Calculated properties

Al3P2As (P3m1, trigonal), +0.5% [0001] uniaxial strain / SevenNet-l3i5+D3(BJ) (machine-learned potential) / volume per atom: 21.0 A^3/atom